DFT results

r2SCAN+rVV10 predicts that a C atom (in C3H8N; bonded to 3 H and N; one of 2 alike) of reacted Hf(NEtMe)4 (split into C6H16HfN2 (on O and Si) and 2 × C3H8N (on Si)) on dried amorphous SiO2, with strained, exposed Si and 1.4 free OH per nm² (coverage 0.69 per nm²) (remark: one small patch, and a learned potential made the glass; the surface is metastable, as it has a lower form; other products may be lower) has a minimum C–H bond length of 1.09 Å, a longest C–H bond of 1.10 Å, a bonded C–N distance of 1.45 Å and a height above the topmost non-hydrogen atom of the adsorbate-free surface of -0.7 Å.